| Crystal | System | Method | Hirshfeld charge on P [e] | q_Hirshfeld(terminal H on central P) [e] | Least positive Hirshfeld charge on one ethylmethylamido ligand [e] | Most positive Hirshfeld charge on one ethylmethylamido ligand [e] | Hirshfeld ρ_s(P) | Hirshfeld atomic spin population of the lone hydrogen atom on the central phosphorus |
|---|---|---|---|---|---|---|---|---|
| gaseous PH(NEtMe)2⁺ | doublet, cation of: bis(ethylmethylamino)phosphine | ωB97X-D3(BJ) | 0.39 | 0.05 | 0.21 | 0.35 | 0.42 | 0.04 |